The reaction B-O + NH3 → B-NH2 + H-O of one molecule with one B-O bond in borophosphosilicate glass with three B and two P to 14 Si (modelled as Si28B6P4O75) (at one 1.36 Å bond picked as typical, with the attacked B bonded to 3 O, and the leaving O to 1 B and 1 Si at an angle of 127° to the bond, with the molecule beside it, before it reacts) was studied in r²SCAN+rVV10 (remark: the glass is a bond-switching model), where its B–O distance for the scissile bond (attacked to departing atom) equals 1.43 Å, its r(B_attacked–N_molecule) equals 1.68 Å, its interatomic distance between the reacting molecule's N and the migrating H equals 1.03 Å and its O···H distance (leaving atom to transferred atom) equals 2.61 Å.